We ran r²SCAN+rVV10 on Bi3GaS6 [P21/m] and found that its crystallographic density Dx is 6.23 g/cm^3 and its cohesion energy is 3.39 eV atom⁻¹.

We ran HSE06 on SrCo7F16 [Fm-3m] and found that its crystallographic density Dx is 5.03 g/cm^3 and its ΔE vs. competing phases is 109 meV per atom.

We ran r²SCAN on Pa2ZrN3 [#164] and found that its crystallographic density Dx is 11.75 g/cm^3, its ΔE vs. competing phases is 20 meV per atom, its cohesion energy is 7.29 eV atom⁻¹ and its N(EF) is 0.42 per eV per atom.

We ran r²SCAN+rVV10 on K3NaZr2Te6 [#12] and found that its crystallographic density Dx is 4.53 g/cm^3 and its cohesion energy is 3.77 eV atom⁻¹.

When LiBa2ScSi2 [P-4m2] is calculated with r²SCAN+rVV10, the crystallographic density Dx is 3.81 g/cm^3, the ΔE vs. competing phases is -4 meV per atom, the cohesion energy is 3.87 eV atom⁻¹ and the N(EF) is 0.04 per eV per atom.

When LiRh4In5 [#83] is calculated with r²SCAN+rVV10, the crystallographic density Dx is 9.83 g/cm^3, the ΔE vs. competing phases is 30 meV per atom, the cohesion energy is 4.31 eV atom⁻¹ and the N(EF) is 0.34 per eV per atom.

When NiPt2 [#164] is calculated with r²SCAN, the crystallographic density Dx is 17.56 g/cm^3, the ΔE vs. competing phases is 38 meV per atom, the cohesion energy is 5.44 eV atom⁻¹ and the N(EF) is 0.65 per eV per atom.

We ran r²SCAN on NiZr8As4Te8 [#166] and found that its crystallographic density Dx is 6.69 g/cm^3, its ΔE vs. competing phases is 38 meV per atom, its cohesion energy is 4.90 eV atom⁻¹ and its N(EF) is 0.44 per eV per atom.

When Ca5V3O13 [#174] is calculated with r²SCAN+rVV10, the crystallographic density Dx is 3.22 g/cm^3, the ΔE vs. competing phases is -2 meV per atom and the cohesion energy is 6.06 eV atom⁻¹.

We ran r²SCAN+rVV10 on RbCdAs [#129] and found that its crystallographic density Dx is 5.24 g/cm^3, its ΔE vs. competing phases is -96 meV per atom and its cohesion energy is 2.28 eV atom⁻¹.

We ran r²SCAN on Fe2AlB2 [#127] and found that its crystallographic density Dx is 6.06 g/cm^3, its ΔE vs. competing phases is 22 meV per atom, its cohesion energy is 5.35 eV atom⁻¹ and its N(EF) is 0.10 per eV per atom.

When LiCdGaO3 [#166] is calculated with r²SCAN+rVV10, the crystallographic density Dx is 6.23 g/cm^3 and the cohesion energy is 4.13 eV atom⁻¹.